Computed values

Task: estimate the revPBE0 result for trigonal Al₅InPSb₅ [#156].
Answer: calculated band gap 1.13 eV

Task: estimate the PBEsol+D3(BJ) result for triclinic C₂₂H₈S₆ [#2].
Answer: calculated band gap 0.86 eV

Experiment gives unstrained CrSi2 (C40 hexagonal, P6222) a band gap of 0.35 eV (indirect).
Task: estimate the vdW-DF-C09 result for C40 CrSi2 [P6222] (+1% uniaxial strain along [0001], other dimensions held).
Answer: calculated band gap 0.36 eV

Q: What does PBEsol give for BaCe2O4 [Cmcm]?
A: The calculated band gap is 0.00 eV.